First-principles data

gas-phase reaction Cr(iPr-amd)3 + H2O → Cr(OH)(iPr-amd)2 + HiPr-amd, iPr-amd: N,N'-diisopropylacetamidinato by transition-state theory on ωB97M(2)//PBE0-D3(BJ) (remark: not checked against measurements; the saddle lies below the separated products; the barrier from the reactants' complex may be much higher) -> log10 of the rate per molecule in s⁻¹ under 100 Pa of the co-reactant (200 °C) -6.1, log10 of the rate per molecule in s⁻¹ under 100 Pa of the co-reactant (300 °C) -4.8, log10 of the rate per molecule in s⁻¹ under 100 Pa of the co-reactant (400 °C) -3.8
bis(hexafluoroacetylacetonato)palladium adsorbed on bare Cu(111), molecular adsorption, coverage 0.67 nm⁻² by r2SCAN+rVV10 -> deformation energy of the surface 0.21 eV, deformation energy of the adsorbate 2.15 eV, interaction energy of the deformed adsorbate and surface -4.41 eV, nonlocal dispersion term of the adsorption energy -1.42 eV
Hf(NEt2)4 adsorbed on TiN(111), with a full layer of O in the places of the next N, and H on one O in three, coverage 0.62 per nm², reacted: HfC16H42N4 (with H2 from the surface, on O) by vdW-DF2 (remark: not checked against measurements; an idealized termination; other products may be lower) -> reactive adsorption energy from the gas (negative if exothermic) -2.15 eV
the aqueous equilibrium [B(OH)3] + C3H4O4 ⇌ [B(C3H3O4)(OH)2(H2O)], ligand, in any protonation state: malonate by PBE0-D3(BJ)/SMD//B3LYP-D4 with no outer waters (remark: not checked against measurements, and ωB97M-V/SMD's mean absolute error on binding constants is 8.1 log units) -> log10 of the equilibrium constant at 25 °C -8.4